Simulation summary

1. substitutional Ge on an Zn site near the amorphous Al2O3/amorphous InGaZn4O7 interface, 2.3 Å into the amorphous InGaZn4O7 from interface 1: r²SCAN (remark: one site in one model; shallow levels aren't counted) stable charge across the gap of amorphous InGaZn4O7 2 e
2. gas-phase reaction InH2(OSiMe3) → InH + SiMe3(OH): transition-state theory on r2SCAN-D4//PBE0-D3(BJ) (remark: not checked against measurements) log10 of the high-pressure rate constant in s⁻¹ (200 °C) -5.0, log10 of the high-pressure rate constant in s⁻¹ (300 °C) -1.8, log10 of the high-pressure rate constant in s⁻¹ (400 °C) 0.6
3. amorphous SiO2 surface bearing 4.1 OH groups per nm², MoO2Cl2 adsorbed on a full inhibitor layer of trimethoxy(propyl)silane (bound by Si(nPr)(OMe)3 + H* → SiC5H13O2* + CH4O; 2.8 per nm²), 1.45 nm² cell: ωB97M-V//r2SCAN+rVV10 (remark: not checked against measurements; one patch of a glass that a learned potential made; the slab has a lower form) molecular adsorption energy (negative if bound) -0.46 eV
4. β-Ga2O3, zinc at the gallium position, tetrahedral Ga site, charge -1, no free-carrier scattering, 1e20 defects/cm³, averaged over directions: HSE06 (partly with r2SCAN force constants) + T-matrix and Boltzmann transport (remark: the same calculation in r2SCAN missed its lab check on dopants that give free carriers; the defect's scattering is probably a little low) lattice thermal conductivity at 300 K (with only the defect's force-constant change) 15.4 W/(m K)
5. C6H6 adsorbed on Ru(10-11): rev-vdW-DF2 zero-point energy change on adsorption -0.09 eV, net Bader charge on the adsorbate -0.53 e, work function change on adsorption (one adsorbate per 0.93 nm²) -0.97 eV, highest harmonic wavenumber of the adsorbate 3066 cm-1
6. monoclinic HfO2, arsenic at the hafnium position, net spin 1 μB at charge -2 and 0 μB at charge -3: DD-r2SCAN (remark: one charge is never the lowest (negative U); the same atoms are lower as another defect) transition level above valence band (-2/-3) 5.66 eV, transition level below conduction band (-2/-3) 0.92 eV
7. RuBr4⁻(g) → RuBr3(g) + Br⁻(g): ωB97M-V//ωB97X-D3(BJ) (remark: not checked against measurements; a ground state's spin is unsure) dissociation energy at 0 K 2.72 eV
8. amorphous SiOCN with 11% H (modelled as Si40O40N18C10H14), one CH4 molecule, at one cell's bottleneck, in a ring of 7 Si, 2 N and 5 O atoms, centred 1.83 Å from the nearest atom of the undisturbed glass, closest contact H to O 1.96 Å: r2SCAN+rVV10 (remark: the glass is a bond-switching model) length of the hop over the barrier 7.9 Å, largest net move of an atom of the glass in the hop over the barrier 0.4 Å, barrier of that single hop from its shallower side (at coarser settings) 3.38 eV, barrier of that single hop from its deeper side (at coarser settings) 3.39 eV
9. amorphous SiOCN with 11% H and one added Co atom, charge +1, mean over cells: PBEsol on r2SCAN geometries (remark: not checked against measurements; the glass is a bond-switching model) barrier to migrate 10 Å from its lowest site 1.31 eV
10. Cu-precovered (21.9 nm⁻²), Al-terminated θ-CuAl2(001) with adsorbed AlCl3, 1.46 nm² cell: RPBE//rev-vdW-DF2 (remark: the same calculation in rev-vdW-DF2 missed its lab check on clean surfaces; the surface itself rearranges; the layer rearranges into a lower form than its reference; an adsorbed state may be short-lived; the layer has a lower arrangement that the search missed; the layer is metastable) adsorption energy (negative if bound) -1.52 eV, change in adsorption energy from the clean surface (positive if weaker) -0.39 eV
11. amorphous indium gallium zinc oxide with an atomic ratio of In:Ga:Zn = 2:1:2, O atom (neighbours Zn at 1.95 Å (which has 4 O), Zn at 1.97 Å (5 O), Zn at 1.98 Å (3 O), In at 2.21 Å (4 O); 2.68 Å from the defect) at interstitial H (charge -1; as H on metal; nearest metals Zn at 1.6 Å, In at 2.0 Å, Zn at 2.8 Å, Zn at 3.5 Å and Zn at 3.6 Å): r2SCAN ΔSCF (remark: not checked against measurements; a learned potential made the glass; usually not the lowest form at this charge; without the cell's charged background, about 0.2 eV higher per unit of positive charge) core-level O 1s binding-energy shift (relative to its element's mean in the defect-free film) -0.72 eV
12. wurtzite GaN with Mg on 25% of the cation sites and Ti on 25% of the cation sites, stress-free, one quasi-random Ga24Mg12Ti12N48 cell: r2SCAN+rVV10 volume per cation site 23.73 Å³, c/a ratio 1.585, mean internal parameter u 0.3836
13. (110) SrTiO3/SrHfO3 perovskite SL, 1 and 1 cation planes in turn, stress-free: LDA (remark: not checked against measurements) energy relative to 0.5 perovskite SrTiO3 + 0.5 perovskite SrHfO3 100.6 meV per formula unit
14. HfO2 in the orthorhombic Pbcn structure with 12.5% In on the cation sublattice and 3.12% charge-compensating vacancies on the O sublattice, stress-free, one quasi-random Hf28In4O62 cell: HSE06 on r2SCAN+rVV10 geometries (remark: not checked against measurements) calculated band gap (counting any defect levels) 4.61 eV
15. HCl adsorbed on Si-terminated C49-TiSi2(021) (axes a < c < b): r2SCAN+rVV10//rev-vdW-DF2 (remark: the same calculation in rev-vdW-DF2 missed its lab check on binding energies) harmonic free energy of adsorption at 10 Pa (200 °C) 0.73 eV, harmonic free energy of adsorption at 10 Pa (300 °C) 0.93 eV, harmonic free energy of adsorption at 10 Pa (400 °C) 1.12 eV
16. gas-phase DEA reaction e⁻ + IBr → I + Br⁻: PBE0-D3(BJ)//ωB97X-D3(BJ) (remark: not checked against measurements) thermochemical threshold energy at 0 K -1.47 eV